Simulation summary

[MACE-MPA-0 (machine-learned potential)] Cd2MnS3 in Imm2: volume = 24.8 Å³/atom
[DFT (PBE)] rhombohedral Cu3TaSe3S in R3m: volume = 23.1 Å³/atom
[DFT (PBE)] CuPt-ordered GaP0.5As0.5: volume = 22.6 Å³/atom
[DFT (PBEsol)] tetragonal Sr2ScNbO6 in P4/mmm: volume = 13.1 Å³/atom